Within RPBE, SnSi2O6 (space group C222) is found to have a formation energy of -2.0 eV per atom.
Ga5Al3S8 (gallium aluminum sulfide) (space group P3m1) was studied in DFT-LDA, where its formation energy equals -0.8 eV per atom.
Within DFT-LDA, BaSrZr2O6 (space group Fm-3m) (remark: doubtful: it includes the strain energy of another functional's geometry) is found to have a formation energy of -3.7 eV per atom.
LuScO3 (space group P2/m) was studied in DFT (PBEsol), where its formation energy equals -3.7 eV per atom.
Ag2Cr3BiO8 (silver chromium bismuth oxide) (space group R-3m) was studied in PBE+U, where its formation energy equals -1.6 eV per atom.
Within DFT (PBEsol), SiSn (space group P3m1) is found to have a formation energy of 0.2 eV per atom.
Within DFT (PBE), In2TeO3 (space group Pma2) (remark: doubtful: it includes the strain energy of another functional's geometry) is found to have a formation energy of -0.7 eV per atom.
Within DFT (PBEsol), CoGe2 (cobalt digermanide) (space group Cmce) is found to have a formation energy of -0.2 eV per atom.
WAl2NbCo8 (space group P3m1) was studied in DFT (PBE) (remark: doubtful: it includes the strain energy of another functional's geometry), where its formation energy equals -0.1 eV per atom.
Within DFT (PBEsol), a sheet of WS2 is found to have a formation energy of -0.7 eV per atom.
GdCu4Ga8 (space group Fmmm) was studied in PBE+U, where its formation energy equals -0.2 eV per atom.
MnCdSeTe (space group Cm) was studied in DFT (PBEsol), where its formation energy equals -0.2 eV per atom.
Ba2SrZr3O9 (barium strontium zirconium oxide) (space group Cmmm) was studied in TPSS (remark: doubtful: it includes the strain energy of another functional's geometry), where its formation energy equals -3.4 eV per atom.
orthorhombic-II zirconium dioxide was studied in DFT (PBEsol), where its formation energy equals -3.5 eV per atom. Experimentally, ZrO2 (phase not stated) has a formation enthalpy of -258.2 kcal/mol (298 K).
Within SevenNet-l3i5 (machine-learned potential), BaSrTi2O6 (BST50) (space group P4mm) is found to have a formation energy of -3.1 eV per atom.
GeSiO4 (space group P1) (P1 ordering, 50% unlike pairs) was studied in vdW-DF-C09 (remark: doubtful: it includes the strain energy of another functional's geometry), where its formation energy equals -2.1 eV per atom.